Calculated properties

At the PBEsol level, Sn2GeSi (Cm) shows a density of states N(E) averaged over approximately EF ± 0.2 eV of 0.372 states/eV per atom and a ⟨vF⟩ of 9.321 10⁵ m/s. According to r2SCAN, LaSiGeNbO8 (I-4m2) has a volume of 12.2 Å³/atom.